DFT results

compound; system; theory; remark; segregation energy relative to a substitutional site in bulk Mo (negative = favorable segregation) [eV]
Fe at the Σ9 symmetric tilt boundary with GB plane (114) and tilt axis [1-10] in bcc Mo; replacing the least crowded molybdenum atom, one solute atom for every 0.84 nm²; r²SCAN; this method missed its lab check; -0.05